Simulation summary

Formula; Symmetry; Theory; Result
Y2TiSnO7; Imma; DFT-r2SCAN; "NN Ti–O separation 1.95 angstrom; NN Sn–O separation 2.05 angstrom; NN Y–O separation 2.21 angstrom"
Y8P3SeS4; R-3m; DFT-r2SCAN; "NN Y–S separation 2.75 angstrom; NN Y–P separation 2.77 angstrom; NN Y–Se separation 2.87 angstrom"
ordered ZnGa1.5Al0.5; Cmmm; DFT-r2SCAN; "plasma frequency 11.14 eV; RMS Fermi velocity 14.6 ×10⁵ m/s; ρ·λ 6.10 ×10⁻¹⁶ Ω m²; lowest Drude plasma frequency 11.06 eV; max. plasma freq. 11.21 eV; product of bulk resistivity and mean free path (ρ_0λ) along the optimal axis 5.92 ×10⁻¹⁶ Ω m²"
AgTiO3; P-1; r²SCAN shifted to the HSE06 gap; "calculated excess of the optical onset over the energy gap 0.06 eV; direct-transition absorption onset at α = 10 × 10⁴ cm⁻¹ 1.37 eV; α at 589 nm (direct transitions only) 13 per μm; ideal solar conversion efficiency of a 0.5 micron thick PV cell without phonon-assisted absorption 31.0 %"
C10H13NOS; P-1; r²SCAN+rVV10 shifted to the HSE06 gap; "static refractive index n(0) 1.80; high-frequency relative permittivity 3.23; real refractive index (589 nm) 1.86; long-wavelength Δn 0.466; 589 nm birefringence 0.564; Abbe's number 16"
SrMg5Cu2; Immm; DFT-r2SCAN; "elastic constant C44 15.8 GPa; elastic constant C55 30.1 GPa; elastic constant C66 34.2 GPa"
CaYGa; P6_3/mmc; DFT-r2SCAN; E_f -0.47 eV per atom
Sc3Ir5Si2; P4/mbm; DFT-r2SCAN; "DOS at the Fermi level (SOC included) 0.26 per eV per atom; E_coh with spin-orbit coupling 6.35 eV per atom"
CaY3Pt4; Pm; DFT-r2SCAN; "shear modulus G 35.2 GPa; modulus of elasticity 94.4 GPa; Poisson's ratio 0.34; density 10.1 g/cm^3; B 97.4 GPa; universal anisotropy factor A_U 0.55"
Cu2HfIn; P63/mmc; DFT-r2SCAN; N(E_F) 0.31 per eV per atom
RbBaPuBr6; P-31c; r²SCAN+U; "Ba quadrupolar coupling constant C_Q (absolute value) 26.8 MHz; highest pure quadrupole resonance frequency of barium 13.4 MHz; main component V_zz of the EFG tensor at Br 7.91 ×10²¹ V/m²; Br quadrupolar asymmetry parameter η_Q 0.84; Br quadrupolar coupling constant C_Q (absolute value) 59.0 MHz; highest pure quadrupole resonance frequency of bromine 32.8 MHz"
C10H16ClN2S4Sb; P-1; r²SCAN+rVV10; "Cl quadrupolar coupling constant C_Q (absolute value) 22.7 MHz; highest pure quadrupole resonance frequency of chlorine 11.3 MHz"